First-principles data

BEEF-vdW gives the (010) surface plane of orthorhombic Ba2Au2Sn intermetallic (No. 71) (6.4-Å-thick slab) a calculated band gap of 0.17 eV.
DFT (PBEsol) predicts that hexagonal tantalum chromium aluminum carbide (TaCrAlC) (No. 186) has an energy of formation of -0.35 eV per atom.
MACE-MPA-0 (machine-learned potential) predicts that trigonal sodium thallium chromium chloride (NaTl2CrCl6) (No. 164) (remark: without LO-TO splitting) has a top optical phonon of 304 cm⁻¹.
r2SCAN meta-GGA predicts that a neutral Al vacancy in Ti4AlSiN2 (P-6m2) (32-atom cell) has a mean outward shift of the defect site's first shell of neighbours of -0.005 Å and a largest shift of a host atom of 0.047 Å.
PET-OMAD-S (machine-learned potential) predicts that cubic HfSi (hafnium monosilicide) (No. 225) has a bulk modulus of 121 GPa.
DFT (PBEsol) gives tetragonal ordered Sc0.875In0.125N (No. 123) a bulk modulus of 207 GPa.
HSE06 hybrid DFT predicts that a neutral interstitial hydrogen atom in rhombohedral Ga2In2P3As (No. 160) (simulation box of 48 atoms) (remark: doubtful) has a calculated widest gap near the Fermi level of 0.448 eV, a net spin moment of the cell of 0.500 μB and a largest spin moment on one atom of 0.050 μB.
DFT (PBEsol) gives zirconium-site tantalum (next to 12 Zn and 4 Zr) in trigonal ScZr3Zn8 intermetallic (No. 156) (on 1 of 9 sublattice sites) a substitution energy of 0.75 eV.